Computed values

At the revPBE level, cubic mercuric telluride in F-43m, no. 216 shows a zone-center transverse-optic mode frequency ω_TO of 88.8 cm^-1. In the lab, HgTe (F-43m) shows a zone-centre TO phonon of 116 cm⁻¹.
According to BLYP, rock-salt rubidium fluoride in Fm-3m, no. 225 has a zone-center transverse-optic mode frequency ω_TO of 128 cm^-1. When RbF (Fm-3m) is measured, the zone-centre TO phonon is 156 cm⁻¹ (infrared reflectivity oscillator fit).